DFT results

Ba2In (I4/mmm) by r2SCAN meta-GGA -> net spin moment 0.0 Bohr magnetons per atom
Eu2Co2GeC (Immm) by r2SCAN meta-GGA -> net spin moment 0.0 Bohr magnetons per atom
Cs5PaO6 (C2/m) by r2SCAN+rVV10 -> net spin moment 0.2 Bohr magnetons per atom
Fe2RhPd9 (P4/mmm) by r2SCAN meta-GGA -> net spin moment 0.9 Bohr magnetons per atom
VFe5Ni6 (C2/m) by r2SCAN meta-GGA -> net spin moment 1.3 Bohr magnetons per atom
CsRb2ZnF6 (P21/c) by r2SCAN meta-GGA -> net spin moment 0.1 Bohr magnetons per atom
Rb4Ac3PuTe8 (R-3m) by r2SCAN+rVV10 -> net spin moment 0.3 Bohr magnetons per atom
TiNb2Bi (Cmcm) by r2SCAN meta-GGA -> net spin moment 0.0 Bohr magnetons per atom
Y11Mg9Cu4 (Cmmm) by r2SCAN meta-GGA -> net spin moment 0.0 Bohr magnetons per atom
BaCaEuSb2 (Cmc21) by r2SCAN+rVV10 -> net spin moment 1.4 Bohr magnetons per atom
NiMnS4 (Imma) by r2SCAN meta-GGA -> net spin moment 0.0 Bohr magnetons per atom
NaAgSbBr6 (P312) by r2SCAN+rVV10 -> net spin moment 0.1 Bohr magnetons per atom
PuAsN (Cmcm) by r2SCAN meta-GGA -> net spin moment 1.4 Bohr magnetons per atom
Fe2Ni7 (P-31m) by r2SCAN meta-GGA -> net spin moment 1.2 Bohr magnetons per atom
ZnMnGa4Se8 (C2) by r2SCAN+rVV10 -> net spin moment 0.0 Bohr magnetons per atom
La5AlSn2 (I4/mcm) by r2SCAN meta-GGA -> net spin moment 0.2 Bohr magnetons per atom
Cu(IO3)2 (P21) by r2SCAN meta-GGA -> net spin moment 0.0 Bohr magnetons per atom
NaZnCrCl6 (P-31c) by r2SCAN+U -> net spin moment 0.0 Bohr magnetons per atom
BeFeF5 (Pnma) by r2SCAN+U -> net spin moment 0.0 Bohr magnetons per atom
Bi5Rh2O12 (C2/m) by r2SCAN meta-GGA -> net spin moment 0.0 Bohr magnetons per atom
C12H20CoN6O8S2 (C2/m) by r2SCAN+rVV10 -> net spin moment 0.1 Bohr magnetons per atom
Na3CuCl6 (R-3m) by r2SCAN+rVV10 -> net spin moment 0.0 Bohr magnetons per atom
Nb6CoAl (Pm-3) by r2SCAN meta-GGA -> net spin moment 0.1 Bohr magnetons per atom
Yb4Ru7Sb6 (Im-3m) by r2SCAN meta-GGA -> net spin moment 0.2 Bohr magnetons per atom
CsBe2VF8 (R-3) by r2SCAN+U -> net spin moment 0.2 Bohr magnetons per atom
Fe2OF3 (C2) by r2SCAN+U -> net spin moment 0.2 Bohr magnetons per atom
WMnNi2 (I4/mmm) by r2SCAN meta-GGA -> net spin moment 0.6 Bohr magnetons per atom
ordered Hf0.25Zr0.75Mn2 (R3m) by r2SCAN meta-GGA -> net spin moment 0.4 Bohr magnetons per atom
Tl2VF5 (C2/c) by r2SCAN+U -> net spin moment 0.0 Bohr magnetons per atom
BaFe3Sn6 (Cmcm) by r2SCAN meta-GGA -> net spin moment 0.0 Bohr magnetons per atom
Mn3Zn2Ga2 (C2/m) by r2SCAN meta-GGA -> net spin moment 1.5 Bohr magnetons per atom
NaPu3Cl8 (R-3m) by r2SCAN+rVV10 -> net spin moment 1.4 Bohr magnetons per atom